Calculations on K2Nb3SbO11 (space group R-3c) with r²SCAN yield a calculated energy gap of 3.51 eV.
Calculations on InFe3O6 (space group Pc) with HSE yield a mean atomic volume of 10.7 Å^3/atom.